DFT results

amorphous InGaZnO4, O atom (neighbours Zn at 1.98 Å (which has 5 O), Zn at 2.09 Å (4 O), In at 2.14 Å (4 O), In at 2.36 Å (3 O); 3.03 Å from the defect) at an O vacancy holding one H (charge -1; as H on metal; the missing O was bonded to 2 In, 1 Ga and 1 Zn; nearest metals Zn at 1.6 Å, Ga at 2.2 Å, In at 2.4 Å, Ga at 3.1 Å and In at 3.3 Å)
functional: LAK ΔSCF on r2SCAN geometries
remark: not checked against measurements; a learned potential made the glass; metals trap two of the electrons, and in HSE06 such forms are almost never as stable as charge +1; without the cell's charged background, about 0.2 eV higher per unit of positive charge
core-level O 1s binding-energy shift (relative to its element's mean in the defect-free film): -0.27 eV